DFT results

Crystal; Symmetry; Method; Bulk modulus [GPa]
Sc4AsSe4; I4/m; PET-OMAD-S (machine-learned potential); 64
MgGa5; C2/m, monoclinic; MACE-MPA-0 (machine-learned potential); 46